Computed values

- K3CoN6O12 (Fm-3), neutral H interstitial, 44-atom cell: r²SCAN net spin moment of the cell 1 μB, largest spin moment on one atom 0.257 μB
- Ca2N2S (C2/c), (010) surface, 5.8 Å film: DFT-LDA calculated band gap 0.00 eV
- Tl₄SSe (C2/m), (010) slab, 8.7 Å thick: GGA-PBEsol calculated band gap 0.35 eV
- LaTiIr₂Ga (I4̄m2), (100) slab, 4.1 Å thick: GGA-PBEsol density of states within about 0.2 eV of the Fermi level 0.987 states/eV per atom
- Nb₃CN₂ (P2₁), (010) slab, 15.6 Å thick: r²SCAN+D3(BJ) density of states within about 0.2 eV of the Fermi level 0.352 states/eV per atom
- TiFe3Al2 (P4/mmm): GGA-PBEsol lowest optical phonon at the zone centre (negative if imaginary) 153.7 cm⁻¹
- Pb5ZnS5Te (P1), neutral Pb vacancy (next to 3 S), 24-atom cell: HISS calculated widest gap near the Fermi level 1.330 eV, calculated gap between filled and empty levels 0.621 eV
- tetragonal strontium titanate (I4/mcm), S_O (6-fold site), 1/24 substitution: GGA-PBEsol substitution energy 4.26 eV
- CaS₂C₂O₆F₆ (R3̄), free-standing 2D crystal, 1-layer-thick film: rVV10 electron effective mass 0.67 electron masses
- Rb₂NaIrBr₆ (P3̄m1), (101̄0) slab, 12.7 Å thick: vdW-DF electron affinity 2.78 eV
- WMoSeTe₃ (Pmn2₁): SCAN (remark: doubtful: it includes the strain energy of another functional's geometry) formation energy -0.24 eV per atom
- FePt₃ (P4/mmm), Na_Fe, 1/8 substitution: r²SCAN+rVV10 substitution energy 0.63 eV
- YInSnBr₆ (P312), (112̄0) slab, 7.4 Å thick: HSE ionization energy 6.54 eV
- HfZrTi2N4 (P4mm), (110) surface, 11.0 Å film: MS-B86bl density of states within about 0.2 eV of the Fermi level 0.362 states/eV per atom
- YAlCO (R3̄m): MVS calculated widest gap near the Fermi level 0.956 eV, calculated gap between filled and empty levels 0.956 eV
- MoSi2-type Zr₂Cu: r²SCAN density of states within about 0.2 eV of the Fermi level 0.563 states/eV per atom, mean Fermi velocity 4.065 10⁵ m/s